Simulation summary

PET-OMat-S (machine-learned potential) predicts that NbW3CN3 (Pmm2) has a min. optical phonon freq. at Γ (imag. as negative) of 100.0 cm^-1. r2SCAN+D3(BJ) predicts that Ti3S4Se2 (P3m1) has a min. optical phonon freq. at Γ (imag. as negative) of 28.33 cm^-1.